First-principles data

With PBEsol, we obtain for gamma titanium aluminide (remark: without LO-TO splitting) a highest Γ-point phonon frequency of 312 cm⁻¹.
Calculations on B2 iron monoaluminide with LDA (remark: without LO-TO splitting) yield a highest Γ-point phonon frequency of 368 cm⁻¹.